{"formula": "bare Mo(110)", "case": "reaction Hf(OiPr)4 → Hf(OiPr)3* + OiPr* (Hf(OiPr)4 = tetraisopropoxohafnium), 1.54 nm² cell", "xc": "rev-vdW-DF2//r2SCAN+rVV10", "remark": "r2SCAN+rVV10 missed its lab check on barriers", "activation barrier from the adsorbed state [eV]": 0.46, "saddle-point energy relative to the isolated reactants [eV]": -2.70}